First-principles data

HSE run on monoclinic Mg2TeO5 (C2/c), neutral tellurium monovacancy (V_Te), 48-site supercell finished: theoretical widest DOS gap near the Fermi level E_F = 2.051 eV, theoretical energy gap between occupied and unoccupied states = 2.051 eV, total magnetization of the cell = 6 μ_B, highest spin magnetic moment among all atomic sites = 1.163 μ_B
r²SCAN0 run on CsKCd2P2 (P-3m1), neutral Cs-on-K antisite, 24-atom cell finished: theoretical widest DOS gap near the Fermi level E_F = 1.880 eV, theoretical energy gap between occupied and unoccupied states = 1.880 eV
HSE run on Hg5O4Br2 (Ibam), Zn substituting for Hg (site 1 of 3), 1 in 20 finished: theoretical widest DOS gap near the Fermi level E_F = 1.376 eV, theoretical energy gap between occupied and unoccupied states = 1.376 eV
HSE run on Li7TaO6 (R3), Mn substituting for Li (site 1 of 3), 1 in 14 finished: theoretical widest DOS gap near the Fermi level E_F = 3.373 eV, theoretical energy gap between occupied and unoccupied states = 0.000 eV, total magnetization of the cell = 4 μ_B, highest spin magnetic moment among all atomic sites = 4.482 μ_B